According to r²SCAN+rVV10 with HSE06 band edges, Pm-3n V3Sb(110) on I-42d CuGaTe2(110) (remark: this method failed a lab check: a barrier's change between two metals on one substrate) has an n-type SBH of 0.73 eV and a p-type SBH of 0.47 eV.